We ran r2SCAN meta-GGA on FeIr (Cm) and found that its max. atomic-sphere spin moment ms is 3.10 μB.